First-principles data

Within r2SCAN meta-GGA, a Zn atom (bonded to 4 O; 3.76 Å from the defect) at an O vacancy holding one H (charge +1; as H on metal; the missing O was bonded to 1 In, 1 Ga and 2 Zn; nearest metals Ga at 1.9 Å, Zn at 2.0 Å, Zn at 2.4 Å, In at 2.8 Å and Zn at 3.6 Å) in amorphous InGaZnO_x (In/Ga/Zn molar ratio 1/3/6) (remark: such values missed their lab check; a learned potential made the glass) is found to have a quadrupole coupling C_Q of ⁶⁷Zn of 18.0 MHz and a field-gradient asymmetry η of 0.69.